Computed values

DFT (PBEsol) run on Li₄PCl (space group R3̄m) finished: second-order elastic constant C33 = 34.87 GPa, second-order elastic constant C44 = 12.22 GPa
DFT (PBEsol) run on CdSn₂Cl₆ (space group P3̄1m) finished: second-order elastic constant C33 = 44.12 GPa, second-order elastic constant C44 = 17.19 GPa, Poisson's ratio from the Hill-averaged bulk and shear moduli = 0.390, polycrystalline longitudinal sound velocity = 3.667 km/s, transverse acoustic velocity v_T in polycrystalline form = 1.556 km/s, elastic Debye temperature θ_D = 173.5 K
PBE+D3(BJ) run on InAlTe2 (space group P-6m2) finished: second-order elastic constant C33 = 31.67 GPa, second-order elastic constant C44 = 11.18 GPa, max. Γ phonon freq. (computed cell) = 428.2 cm⁻¹, Poisson's ratio from the Hill-averaged bulk and shear moduli = 0.243
DFT (PBEsol) run on Zn₂CdF₂Br₄ (space group I4/mmm) finished: second-order elastic constant C33 = 118.5 GPa, second-order elastic constant C44 = 7.94 GPa, max. Γ phonon freq. (computed cell) = 509.8 cm⁻¹, Poisson's ratio from the Hill-averaged bulk and shear moduli = 0.321, polycrystalline longitudinal sound velocity = 3.571 km/s, transverse acoustic velocity v_T in polycrystalline form = 1.834 km/s
DFT (PBE) run on AlInO₃ (space group R3c) finished: second-order elastic constant C33 = 239.6 GPa, second-order elastic constant C44 = 84.00 GPa, Poisson's ratio from the Hill-averaged bulk and shear moduli = 0.263, polycrystalline longitudinal sound velocity = 7.005 km/s, transverse acoustic velocity v_T in polycrystalline form = 3.974 km/s, elastic Debye temperature θ_D = 599.9 K
DFT (PBE) run on TaSiC₂ (space group P6₃mc) finished: second-order elastic constant C33 = 396.2 GPa, second-order elastic constant C44 = 58.07 GPa
DFT (PBEsol) run on PbCdSeTe (space group R3m) finished: second-order elastic constant C33 = 75.72 GPa, second-order elastic constant C44 = 26.89 GPa, Poisson's ratio from the Hill-averaged bulk and shear moduli = 0.327
DFT (PBEsol) run on ordered Sc₀.₈Al₀.₂N (space group I4/m) finished: second-order elastic constant C33 = 417.0 GPa, second-order elastic constant C44 = 175.8 GPa, Poisson's ratio from the Hill-averaged bulk and shear moduli = 0.204, polycrystalline longitudinal sound velocity = 10.08 km/s, transverse acoustic velocity v_T in polycrystalline form = 6.141 km/s, elastic Debye temperature θ_D = 918.1 K
DFT (PBEsol) run on Zr₄TaC₅ (space group I4/mmm) finished: second-order elastic constant C33 = 551.7 GPa, second-order elastic constant C44 = 172.4 GPa, Poisson's ratio from the Hill-averaged bulk and shear moduli = 0.206, polycrystalline longitudinal sound velocity = 7.886 km/s, transverse acoustic velocity v_T in polycrystalline form = 4.800 km/s, elastic Debye temperature θ_D = 683.5 K
r2SCAN meta-GGA run on Lu3GaO6 (space group R-3) finished: second-order elastic constant C33 = 226.8 GPa, second-order elastic constant C44 = 68.81 GPa, max. Γ phonon freq. (computed cell) = 649.4 cm⁻¹, Poisson's ratio from the Hill-averaged bulk and shear moduli = 0.316, polycrystalline longitudinal sound velocity = 5.482 km/s, transverse acoustic velocity v_T in polycrystalline form = 2.845 km/s
DFT-LDA run on GeBi₂Se₂Te₂ (space group R3m) finished: second-order elastic constant C33 = 54.67 GPa, second-order elastic constant C44 = 36.98 GPa
DFT (PBEsol) run on Hf2TiC3 (space group P-3m1) finished: second-order elastic constant C33 = 472.2 GPa, second-order elastic constant C44 = 193.8 GPa, Poisson's ratio from the Hill-averaged bulk and shear moduli = 0.204, polycrystalline longitudinal sound velocity = 6.830 km/s, transverse acoustic velocity v_T in polycrystalline form = 4.167 km/s, elastic Debye temperature θ_D = 606.2 K